First-principles data

free-standing (100) slab of monoclinic (P21/c) HfO₂ with 6 cation layers, ε_xx = ε_yy = -3%, clean slab / one-shot HSE06 on r2SCAN+rVV10 orbitals and geometries (remark: not checked against measurements; the k-mesh can miss a band edge) / χ (bulk CBM, two-surface average) 2.47 eV
free-standing (010) slab of monoclinic (P21/c) ZrO₂ with 6 cation layers, 1 × (O → 2 Cl) per face per cell, cell area 27 Å² / r2SCAN+rVV10 (remark: not checked against measurements; the k-mesh can miss a band edge) / χ (bulk CBM, two-surface average) 4.43 eV
free-standing (010) slab of nonpolar orthorhombic (Pbcn) Hf₀.₅Zr₀.₅O₂ with 5 cation layers, orientation given in the axes of a 4.9 × 5.7 × 5.2 Å cell, Hf planes alternating with Zr planes, both faces clean / r2SCAN+rVV10 (remark: not checked against measurements; the k-mesh can miss a band edge) / electron affinity from the bulk band edge for the surface with the higher vacuum level 2.77 eV / E_vac − E_CBM(bulk) at the face with the lower vacuum level 2.55 eV